DFT results

1. rutile RuO2, point defect F_O, 1 out of 16: r2SCAN electronic DOS in a window of about ±0.4 eV centered on the Fermi energy 0.547 states/eV per atom
2. Pt2CuAl6 (P-3m1, no. 164), point defect V_Al[0] (next to 6 Al and 4 Pt), 36 atoms/cell: PBEsol electronic DOS in a window of about ±0.4 eV centered on the Fermi energy 0.356 states/eV per atom
3. Si4GeC3 (P-43m, no. 215), point defect B_Ge, 1 out of 4: r2SCAN+rVV10 (remark: doubtful) electronic DOS in a window of about ±0.4 eV centered on the Fermi energy 0.156 states/eV per atom
4. RuCoNi2Ge4 (Pm, no. 6), point defect V_Co[0] (site 2 of 2), 32 atoms/cell: PBE electronic DOS in a window of about ±0.4 eV centered on the Fermi energy 0.414 states/eV per atom, spin polarisation near the Fermi level -5.38 %, total spin moment per cell 0.419 μ_B, maximum local spin moment 0.235 μ_B
5. Li7Sn2 (Cmmm, no. 65): PBE+rVV10L electronic DOS in a window of about ±0.4 eV centered on the Fermi energy 0.165 states/eV per atom
6. AgSe3 (Im-3m): LDA (remark: doubtful) electronic DOS in a window of about ±0.4 eV centered on the Fermi energy 0.510 states/eV per atom
7. InBPAs (P3m1), S substituting for As, 1 in 9: revPBE+D3(BJ) electronic DOS in a window of about ±0.4 eV centered on the Fermi energy 0.118 states/eV per atom
8. Ga2Al2N2AsP (P2, no. 3): PBEsol (remark: doubtful) electronic DOS in a window of about ±0.4 eV centered on the Fermi energy 0.085 states/eV per atom
9. Li3TlTe3 (Pm-3m, no. 221): r2SCAN electronic DOS in a window of about ±0.4 eV centered on the Fermi energy 0.344 states/eV per atom
10. ordered NbS0.5Se1.5 (P3m1, no. 156), point defect V_Nb[0] (next to 3 S and 3 Se), 24 atoms/cell: rev-vdW-DF2 (remark: doubtful) electronic DOS in a window of about ±0.4 eV centered on the Fermi energy 0.620 states/eV per atom
11. LiBeIrCu (F-43m), Pt substituting for Cu, 1 in 8: LDA electronic DOS in a window of about ±0.4 eV centered on the Fermi energy 0.290 states/eV per atom
12. NbWMo2S8 (P1), Bi substituting for S (site 6 of 8), 1 in 16: r2SCAN (remark: doubtful: the average over energy may be far from the value at the Fermi level itself, and can even change the other way) electronic DOS in a window of about ±0.4 eV centered on the Fermi energy 0.224 states/eV per atom
13. TaWMoSi6 (Fmm2, no. 42), point defect V_Si[0] (next to 1 Mo, 5 Si, 3 Ta and 1 W), 27 atoms/cell: PBEsol (remark: doubtful: the average over energy may be far from the value at the Fermi level itself, and can even change the other way) electronic DOS in a window of about ±0.4 eV centered on the Fermi energy 0.374 states/eV per atom
14. cubic Laves phase YRh2, point defect La_Y, doped with 12.5% lanthanum: LAK electronic DOS in a window of about ±0.4 eV centered on the Fermi energy 0.633 states/eV per atom
15. Zr2InC (P63/mmc), under -3% of biaxial strain in the (0001) plane (on the ordered crystal's own axes): WC electronic DOS in a window of about ±0.4 eV centered on the Fermi energy 0.398 states/eV per atom
16. RhCuAl2 (P4/mmm, no. 123), point defect Zn_Al, 1 out of 16: WC electronic DOS in a window of about ±0.4 eV centered on the Fermi energy 0.315 states/eV per atom